Sr2Cd2SbAsF2 (R3m) / HSE06 hybrid DFT / calculated lowest direct bandgap: 0.81 eV / calculated SOC-corrected band gap: 0.58 eV
ScF3(100) contacted by Pt(100) / r²SCAN+rVV10 with HSE06 band edges (remark: this method failed a lab check: a barrier's change between two metals on one substrate) / electron Schottky barrier: 2.59 eV / hole Schottky barrier: 6.20 eV